Calculated properties

At the LAK on r²SCAN geometries level, an O atom (neighbours Ga at 1.87 Å (which has 4 O), Zn at 1.98 Å (4 O), In at 2.14 Å (5 O), Ga at 2.20 Å (5 O); 2.88 Å from the defect) at an O vacancy with one H 2.5 Å away (charge 0; as H on metal; the missing O was bonded to 3 In; the metals nearest to the vacant site are In at 2.1 Å, In at 2.1 Å, In at 2.2 Å, Zn at 2.9 Å and Ga at 3.5 Å) in amorphous InGaZnO4 quenched at 3 K/ps (remark: a learned potential made the glass; it may ionize in a larger cell; this form is never the stable one in HSE06) shows a spin-up minus spin-down s-electron count in the atomic PAW sphere of 0.004 electrons and a p-orbital spin population in the atom's PAW sphere of 0.030 electrons.